Pca2_1 Hf$_{0.5}$Zr$_{0.5}$O$_2$(001) ferroelectric capacitor with RuAl(110) top and bottom electrodes in short circuit, 8 cation planes thick, ordered alloy, CsCl-type RuAl strained to fit the film, abrupt single-domain model, polarization counted from cubic fluorite, with 1 O removed for each outermost cation at its top interface, polarized away from the top interface by r2SCAN+rVV10 (remark: not checked against measurements; includes any change in the interface's reconstruction) → ΔE vs. stoichiometric interface (ref. O$_2$, 0 K, no correction) 3.92 eV per O removed
Ga DB backed by three N atoms near the GaN(0001)/Al$_2$SiO$_5$ interface, 0.9 Å into the GaN from interface 1, the Ga face, (0001), of GaN against Al2SiO5, total charge 0, reaction: Ga-H + H′2 → Ga-H′ + HH′ by RPBE + transition-state theory with a kT/h prefactor (remark: one path at one site in one model; not checked against measurements) → lg(k$_f$/s⁻¹), ZPE-corrected, at 125 °C 1.8, lg(k$_f$/s⁻¹), ZPE-corrected, at 400 °C 6.6, zero-point-corrected log10 of the reverse reaction rate in s⁻¹ at 125 °C 5.6, zero-point-corrected log10 of the reverse reaction rate in s⁻¹ at 400 °C 8.8
molybdenum (110) (clean starting surface, added chlorine coverage 3.6 nm⁻²), recoil ejection of MoCl from the surface, kick along the outward normal to the group MoCl as a whole with ligands that it shared with its neighbours, which has 10 Mo-Mo and 2 Cl-Mo bonds to the surface and whose Mo lies 1.92 Å below the highest atom, 0.84 nm² cell at 0 K by DFT-r2SCAN (remark: this method missed its lab check on differences between elements' cohesive energies) → ΔE for removal of neutral MoCl to infinity (all atoms frozen) 8.55 eV
WC (space group P-6m2, #187), Rh in solid solution, element-rich limits at μ$_i$ = μ$_i$(pure element) or where a vacancy formation energy reaches zero, other compounds neglected by PBEsol on r2SCAN geometries (remark: not checked against measurements) → W-rich equilibrium activation enthalpy of interstitial diffusion, with its most stable site as the zero of energy 9.45 eV, C-rich equilibrium activation enthalpy of interstitial diffusion, with its most stable site as the zero of energy 9.94 eV
monoclinic HfO$_2$ (space group P2$_1$/c, #14), W$_{Hf}$–Si$_{Hf}$, total spin moment of 0 μB in the +2 charge state and 1 μB in the +1 charge state by DFT-r2SCAN (remark: such values missed their lab check) → energy released on relaxing charge state +2 from the equilibrium geometry of charge state +1 to its own 0.84 eV, dimensionless Huang–Rhys coupling constant S for the defect relaxing in charge state +2 from its charge +1 geometry 15, effective vibrational energy ħΩ of the charge +2 state along the +2/+1 configuration coordinate 46 meV, energy released on relaxing charge state +1 from the equilibrium geometry of charge state +2 to its own 0.84 eV, dimensionless Huang–Rhys coupling constant S for the defect relaxing in charge state +1 from its charge +2 geometry 16, effective vibrational energy ħΩ of the charge +1 state along the +2/+1 configuration coordinate 45 meV
additional F atom in a-TiN, averaged over cells, excluding ZPE by RPBE on rescaled r2SCAN geometries (remark: not checked against measurements; the glass itself settled at a site, which makes this unsure; a most stable site has a host atom moved to another place, and a lower one may have been missed; a cell of the glass isn't fully settled; the settled glass's own saddles weren't calculated, which makes the barrier unsure; for H in metallic glasses such barriers are mostly above the measured ones; a learned potential made the glass) → activation energy for diffusion 3.29 eV
diffusion of the Ir vacancy along the Σ3 (112)[1-10] symmetric tilt grain boundary in CsCl-type IrAl by DFT-PBEsol (remark: not checked against measurements) → migration barrier in the easiest direction minus the bulk's, plus the segregation energy -0.62 eV
fluorinated anatase TiO2(001), with 4.7 terminal F per nm², recoil ejection of O from the surface, O bonded to 2 Ti atoms of the slab and 0.91 Å lower than the highest atom, initial velocity along the outward normal, 1.28 nm² supercell, T = 0 K by HSE06 on r2SCAN geometries (remark: not checked against measurements) → E$_{removal}$ (neutral O to infinite separation, unrelaxed) 8.33 eV
elementary step Ir(cyclo[CCH$_2$CH$_2$CHCHCH$_2$CH$_2$CH])(ads) → Ir(ads) + cyclo[CCH$_2$CH$_2$CHCHCH$_2$CH$_2$CH](ads) on Ir(211) at an O precoverage of 3.7 nm⁻², 1.09 nm² surface supercell by harmonic transition-state theory on optB88-vdW//rev-vdW-DF2 (remark: the same calculation in rev-vdW-DF2 missed its lab check on clean surfaces' barriers; no saddle, and the path may rise further) → log10 of the forward rate coefficient in s⁻¹ at 200 °C -14.7, log10 of the forward rate coefficient in s⁻¹ at 300 °C -9.9, log10 of the forward rate coefficient in s⁻¹ at 400 °C -6.5, base-10 logarithm of the per-site reverse rate constant in s⁻¹ at 300 °C and unit coverages 0.0
amorphous InZnO_x (In/Zn = 5/1), O atom (bonded to 3 In and 1 Zn; 2.93 Å from the defect) at an O vacancy (charge 0; the missing O was bonded to 4 In; nearest metals In at 1.9 Å, In at 1.9 Å, In at 2.3 Å, In at 2.4 Å and In at 3.8 Å) by DFT-r2SCAN (remark: not checked against measurements; a learned potential made the glass; it may ionize in a larger cell; with the core hole its sign may differ) → initial-state ΔBE(O 1s) vs. the O mean in the defect-free film 0.27 eV, defect-induced initial-state shift in the O 1s binding energy of the same atom 0.01 eV
ZrSSe (Se-Zr-S from the bottom) on PtSe$_2$ bilayer sliding from AbC AcB to AbC BaC stacking, sites labeled bottom to top, uppercase for anions and lowercase for cations, strained to the same lattice parameter by DFT (LDA) (remark: not checked against measurements; rough, as the gap is nearly or fully closed) → change in the potential step ΔV = V(vacuum above) − V(vacuum below) -207.4 mV, switchable out-of-plane polarization P_2D (half the absolute change in dipole per area) 0.918 pC/m, sliding barrier out of AbC BaC stacking 32.92 meV per unit cell, sliding barrier per unit area out of AbC BaC stacking 2.825 meV/Å^2, sliding barrier out of AbC AcB stacking 8.79 meV per unit cell, max. interlayer shear stress τ$_{max}$ leaving AbC BaC stacking order 552 MPa
amorphous In-Ga-Zn oxide (In:Ga:Zn = 4:1:1), O atom (bonded to 4 In; 3.29 Å from the defect) at interstitial H (charge -1; as a hydroxyl; nearest metals In at 2.6 Å, In at 2.7 Å, In at 2.7 Å, In at 3.0 Å and In at 3.1 Å) by LAK on r2SCAN geometries (remark: such values missed their lab check; a learned potential made the glass; it may ionize in a larger cell; metals trap two of the electrons, and in HSE06 such forms are almost never as stable as charge +1; the sign means little, as η is near 1) → C_Q (e²qQ/h) of ¹⁷O 2.21 MHz
GaF$_3$(01-12) (6-fold coordinated site), reaction Ga* + 3 F* + TMEDA(g) → Ga vacancy + GaF3(TMEDA)(g) (TMEDA = tetramethylethylenediamine) at a top Ga atom (originally bonded to 6 F), surface unit cell of 2.01 nm² by rev-vdW-DF2//r2SCAN+rVV10 (remark: not checked against measurements) → energy of the overall reaction per atom removed 1.60 eV
amorphous InGaZnO4 (cooled at 3 K/ps), O atom (bonded to 2 In, 1 Ga and 1 Zn; 2.70 Å from the defect) at an O vacancy with one H 3.4 Å away (charge -1; as H on metal; the missing O was bonded to 2 Ga and 2 Zn; the metals nearest to the vacant site are Zn at 1.3 Å, Zn at 1.6 Å, Ga at 2.3 Å, In at 2.8 Å and Ga at 3.2 Å) by HSE06 on r2SCAN geometries (remark: such values missed their lab check; a learned potential made the glass; it may ionize in a larger cell; metals trap two of the electrons, and in HSE06 such forms are almost never as stable as charge +1) → C_Q (e²qQ/h) of ¹⁷O 4.02 MHz
interstitial-type O defect near the boundary of non-crystalline HfO$_2$ on non-crystalline In$_3$GaZn$_2$O$_8$, 1.0 Å deep in amorphous HfO$_2$ measured from interface 1, +2 state with 2 Hf, 1 O and 1 Zn neighbours, -2 state with 1 Hf, 1 In and 1 Zn neighbours by DFT-r2SCAN (remark: one site in one model; the glass itself may hold the carrier; the same calculation in HSE06 missed its lab check) → thermodynamic transition level ε(+1/0) relative to the valence band maximum of amorphous In$_3$GaZn$_2$O$_8$ 0.20 eV
β-Si$_3$N$_4$(0001) with surface densities of 6.0 nm⁻² for NH$_2$ and 6.0 nm⁻² for NH, band of the symmetric N-H stretch of hydrogen-bonded NH2 bonded to Ru and Si (one mode per cell) at the reacting site after the step Ru(chd)(CO)3 → Ru(chd)(CO)2* + CO (chd = 1,3-cyclohexadiene), 1.5 nm² supercell by r2SCAN+rVV10 (remark: such values missed their lab check in r2SCAN+rVV10; the product may have lower forms; rough for a hydrogen-bonded group) → fundamental frequency in the Morse oscillator model 3226 cm⁻¹
reaction in which H$_3$PO$_4$ cleaves the Zr–N bond of Zr(OH)$_3$-NHZr(OH)$_3$, a model fragment of an oxidised zirconium nitride surface, in an aqueous medium, explicit solvation by 3 further H2O, 1 mol dm⁻³ etchant, mechanism in which the metal first coordinates the new ligand by r2SCAN-D4/SMD//B3LYP-D4 (remark: this method missed its lab check; the metal has fewer neighbors than in many solids, so may react far more easily than its film; the metal may hold too few waters; ωB97M-V's barriers on metals are below measured ones; forms with a further bridge, which can be much lower, were left out) → Gibbs free energy barrier at 25 °C (largest rise from the reactants or any preceding minimum, including off-path minima) 58.2 kJ/mol, base-10 logarithm of the per-bond Eyring rate in s⁻¹ at 25 °C and an etchant concentration of 1 mol L⁻¹ 2.6
silicon vacancy near the interface of SiO$_2$ with the two polar faces of 4H-SiC in model 4, in 4H-SiC, 1.3 Å from C-face SiO$_2$/4H-SiC(000-1) interface 2, site coordinated by 4 C by TASK (remark: one site in one model; the defect moves or rebonds away from this site; includes a wider rearrangement of the stack; its rebonding leaves an atom further out short of a bond; not converged with the cell's size; the same calculation in HSE06 missed its lab check) → defect effective U parameter centered on charge state +1 1.34 eV, defect effective U parameter centered on charge state 0 0.00 eV
gaseous RuMe(CO), name: carbonyl(methyl)ruthenium by binary-encounter-Bethe (BEB) theory on Hartree-Fock orbitals with an ωB97M-V threshold (remark: not checked against measurements) → total electron ionization cross section at 8 eV 0.0297 Å², total electron ionization cross section at 10 eV 0.291 Å²
4H-SiC (space group P6$_3$mc, #186), H$_{i}$–Si$_{C}$, C k-site, spin moment 0 μB at q = +1, 1 μB at q = 0, not the ground-state structure at q = 0 but a metastable one by HISS (remark: one charge is never the lowest (negative U); such values missed their lab check) → vertical optical emission energy, conduction band to defect, charge +1 before capture 0.31 eV, vertical excitation energy from the defect level to the CBM, initial charge state 0 1.95 eV, photon energy of vertical emission on hole capture at charge 0, if radiative 1.73 eV, vertical optical ionization energy, hole to the valence band, initial charge state +1 3.37 eV
single Mn adatom on the Pt(111) surface by r2SCAN+rVV10 (remark: this method missed its lab check on barriers) → hopping diffusion barrier E$_{hop}$ along the lowest-barrier direction 0.156 eV
clean Ta(110), ordered monolayer of the carboxylic acid C7H5F9O2 (R-COOH → RCOO* + ½ H2, R = 1H,1H,2H,2H-perfluorohexyl), coverage 3.26 molecules nm⁻², 1 per surface cell by optB88-vdW on rev-vdW-DF2 geometries (remark: not checked against measurements; noisy by about 0.05 eV) → φ (uncoated substrate) 4.97 eV
bare TiN(100), C atom (in C3H8N; bonded to 3 H and C) of the adsorbed product of the step Zr(NEtMe)4 → Zr(NEtMe)3* + NEtMe*, coverage 0.86 per nm² by r2SCAN ΔSCF on r2SCAN+rVV10 geometries (remark: not checked against measurements; the product may have lower forms) → initial-state part of the C 1s shift (relative to C bonded to 3 H and C in gaseous Zr(NEtMe)4, after adding the adsorbate-free surface's work function) 0.28 eV
W-for-Al substitution at the NiAl(110)‖w-AlN(000-1) (N-terminated) coincidence interface, substitutional at the most loosely packed Al site, 0.93 nm² per solute, 8:11 supercell matching, rotation 12.4°, in-plane strain in AlN of 3.7% and -2.7% by DFT-r2SCAN (remark: not checked against measurements; an idealized interface, with no sites tried inside the AlN) → bulk-to-segregation-site energy difference for the solute, substitutional in bulk NiAl as reference (negative = exothermic segregation) 0.28 eV